Crystal	Space group	System	Method	Remark	Result
tetragonal TaAuAg	P4/nmm	-	r2SCAN	-	unit cell dimension a 2.856 Å; lattice parameter c 12.83 Å; theoretical density 15.42 g cm⁻³; nearest-neighbor distance averaged over all atoms 2.856 Å; minimum nearest-neighbour distance 2.856 Å
CsCdAs	P4/nmm	-	PET-OMAD-S (machine-learned potential)	without LO-TO splitting	ω_max(Γ) 162 cm⁻¹
CrCo5	-	(100) film, about 7 Å thick ({110} on the underlying cubic axes), with Fe for the outermost Co	PBEsol	doubtful	workfunction 4.29 eV
monoclinic CdHgZn2S4	Cm	-	ωB97X	-	theoretical energy gap 6.35 eV
cubic Mg6CrS8	Fm-3m	neutral S vacancy (6-fold site), periodic cell with 30 atoms	HSE06	-	N(E) within ~0.4 eV of EF 0.000 states/eV per atom; M_tot per cell 6 μB; largest local spin magnetic moment μ_spin 2.977 μB
CaFePN	P4/nmm	Cd substituting for Ca, 1 in 8	r2SCAN	-	substitution energy 3.94 eV
monoclinic WMo3S7Te	Pm	neutral Te self-interstitial, vs. pure elements, 24 atoms/cell	r²SCAN+D3(BJ)	doubtful: the cells may differ in a second way, such as a distortion that only some of them made, so their differences needn't come from the stated change	formation energy 2.94 eV
MgZn2O3	P-3m1	neutral Mg vacancy, 48-atom cell	r²SCAN+rVV10	-	theoretical energy separation between the highest filled and lowest empty states 0.000 eV
Ca2Rh	Fm-3m	(111) surface, 3.9 Å film	PBEsol	-	workfunction 2.71 eV
cubic TiCo	Pm-3m	vanadium substitutional on Co, 1-in-16 replacement	r2SCAN	doubtful	M_tot per cell 11.45 μB
orthorhombic Ni3Al	Pmmn	(001) surface plane, 12.8-Å-thick slab	LDA	doubtful: it includes the strain energy of another functional's geometry	E_surf 2.39 J m-2
ZrTi7C4	Pm	neutral Ti vacancy (site 3 of 5), 36-atom cell, from the pure elements	BEEF-vdW	doubtful: it includes the strain energy of another functional's geometry	formation energy 4.34 eV